ordered Cd0.5Hg0.5S in I-42d, (110) surface plane, 6.2 Å film | HSE06 | IP 6.26 eV
La2FeSnO6 in R-3 | r2SCAN (remark: not the ground state) | lattice parameter a 5.810 angstrom | cell length c 13.41 angstrom
stannite Cu2CdGeSe4 in I-42m, Mo substituting for Ge, 1 in 5 | r²SCAN+D3(BJ)-ATM | net μ_spin per cell 2 μ_B | maximum local spin moment 1.428 μ_B
ordered ScTe0.5Se0.5 in R-3m, (10-10) surface plane, 11.4 Å film | HSE06 | mean density of states in a window of roughly ±0.2 eV centred on EF 0.509 states/eV per atom
Ag12Zn3Ga in P4/mmm, neutral zinc-on-silver antisite defect (ZnAg) (site 1 of 5), 32-atom cell, from the pure elements | HSE06 (remark: doubtful: it includes the strain energy of another functional's geometry) | E_f -0.04 eV
BaH4O2I2 in C2/c, sulfur dopant on an iodine site (SI), 1 in 8 | HSE06 | computed largest energy gap near the Fermi level 2.648 eV | computed gap between the highest occupied and lowest unoccupied levels 1.947 eV | net μ_spin per cell 1 μ_B
Au2Pd3Sn2 in C2/m, (001) surface plane, 6.5 Å film | HSE06 | mean density of states in a window of roughly ±0.2 eV centred on EF 0.327 states/eV per atom
Ti2Mo3Si4 in P21/c | PBEsol | mean density of states in a window of roughly ±0.4 eV centred on EF 0.703 states/eV per atom
CoNiInSb in Pmma, neutral cobalt-on-antimony antisite defect (CoSb), 32-atom cell, from the pure elements | r2SCAN | E_f 2.29 eV
TiMo2TaS8 in P-6m2 | rVV10 | elastic stiffness coefficient c33 57.88 GPa | elastic stiffness coefficient c44 8.53 GPa | Poisson's ratio (Hill) 0.282
CoPd4Ni4 in I4/mmm | r2SCAN | mass per unit volume 10.37 g/cm^3 | ⟨dNN⟩ 2.550 angstrom | lattice parameter a 7.914 angstrom | cell length c 3.678 angstrom | average distance from Pd to its 12 nearest neighbors 2.640 angstrom
TaMo10 in C2/m | r²SCAN+SOC | mean density of states in a window of roughly ±0.4 eV centred on EF 0.543 states/eV per atom
Zr3C2N, (10-10) surface slab, about 8 Å thick ({211} on the underlying cubic axes), with Si for the outermost C | HSE06 | mean density of states in a window of roughly ±0.2 eV centred on EF 0.447 states/eV per atom
RbSc5Te8 in C2/m | SOGGA (remark: doubtful: the gap is so narrow that the bands may be inverted) | reciprocal of the direction-averaged inverse hole effective mass 0.219 mₑ
HfZr2NbN4 in P4/mmm | PBEsol | formation enthalpy -1.73 eV per atom
Ti5RhPd4 in P4/mmm | r²SCAN+D3(BJ) | mean density of states in a window of roughly ±0.2 eV centred on EF 1.162 states/eV per atom